quartz (silica) (P3<sub>2</sub>21), interstitial Li atom, total magnetic moment 0 μB for q = +1 and 1 μB for q = 0 | HSE06 (remark: one charge is never the lowest (negative U)) | transition level ε(0/+1) measured from the VBM: 7.45 eV | transition level ε(0/+1) measured down from the CBM: 0.38 eV
zinc-blende aluminum arsenide, substitutional Ge impurity at the Al site, charge-state-specific ground-state geometry | DD-r2SCAN (remark: not checked against measurements) | transition level ε(0/+1) measured from the VBM: 1.94 eV | rate of change with pressure of E<sub>T</sub> − E<sub>V</sub> for the (+1/0) level: 34 meV/GPa | pressure coefficient of E<sub>C</sub> − ε(+1/0): -52 meV/GPa
zinc telluride (F-43m), interstitial F atom | DD-RSH-CAM (remark: a lower state may be missing; spin-orbit coupling matters here, and is left out; this method missed its lab check) | transition level ε(-1/+1) measured from the VBM: 0.43 eV | transition level ε(-1/+1) measured down from the CBM: 2.38 eV
indium gallium zinc oxide (R3m), substitutional W impurity at the Ga site | G₀W₀@r2SCAN + r2SCAN relaxation energies (remark: spin-orbit coupling matters here, and is left out; less sure for a partly filled d or f shell; an unsure finite-size correction; the host's gap may be too narrow; not converged with the cell's size; not checked against measurements) | transition level ε(+2/+3) measured from the VBM: 2.46 eV
Pt on Mo's site beside an adatom of H in free-standing monolayer 2H-MoS2 | HSE06 (remark: such values missed their lab check) | transition level ε(+1/+2) measured from the VBM: -0.37 eV | transition level ε(+1/+2) measured down from the CBM: 2.59 eV | charge-state transition energy E(+2/+1) on the absolute vacuum scale: -6.74 eV | transition level ε(0/+1) measured from the VBM: 0.69 eV | transition level ε(0/+1) measured down from the CBM: 1.53 eV | charge-state transition energy E(+1/0) on the absolute vacuum scale: -5.68 eV
beta-silicon nitride, interstitial Rh atom, total magnetic moment 0 μB for q = -1 and 1 μB for q = -2 | HISS (remark: one charge is never the lowest (negative U); this method missed its lab check) | transition level ε(-2/-1) measured from the VBM: 6.39 eV | transition level ε(-2/-1) measured down from the CBM: 0.23 eV
2H-tungsten diselenide, interstitial Mg atom | HSE06 (remark: a lower state may be missing; a less sure level; this method missed its lab check) | transition level ε(+1/+2) measured from the VBM: 1.07 eV | transition level ε(+1/+2) measured down from the CBM: 0.45 eV
wurtzite aluminum nitride, substitutional Pb impurity at the Al site | G₀W₀@r2SCAN + r2SCAN relaxation energies (remark: spin-orbit coupling matters here, and is left out; the host's gap may be too narrow; not converged with the cell's size; not checked against measurements) | transition level ε(0/+1) measured from the VBM: 3.73 eV | transition level ε(-1/0) measured from the VBM: 3.93 eV
zinc-blende ZnS (F-43m), substitutional Sb impurity at the S site | HSE06 (remark: a charge may not be stable; the host's gap may be too narrow; not checked against measurements) | transition level ε(+2/+3) measured from the VBM: 0.23 eV | transition level ε(+2/+3) measured down from the CBM: 3.15 eV | transition level ε(+1/+2) measured from the VBM: 0.23 eV | transition level ε(+1/+2) measured down from the CBM: 3.14 eV
zinc-blende boron nitride, substitutional Ru impurity at the B site | DD-RSH-CAM (remark: less sure for a partly filled d or f shell; a charge may not be stable) | transition level ε(+1/+2) measured from the VBM: 0.01 eV | transition level ε(+1/+2) measured down from the CBM: 6.53 eV
1T-hafnium disulfide (P-3m1), substitutional Ga impurity at the Hf site | HSE06 (remark: not checked against measurements) | transition level ε(-1/+1) measured from the VBM: 0.24 eV | transition level ε(-1/+1) measured down from the CBM: 1.59 eV
HfO2 (Pca21), Li on Hf's site | r2SCAN with HSE06 band edges (remark: a charge may not be stable; the host's gap may be too narrow; the carriers probably lie mostly on the host's atoms) | transition level ε(0/+1) measured from the VBM: 0.82 eV | transition level ε(0/+1) measured down from the CBM: 5.27 eV | transition level ε(-1/0) measured from the VBM: 0.98 eV | transition level ε(-1/0) measured down from the CBM: 5.10 eV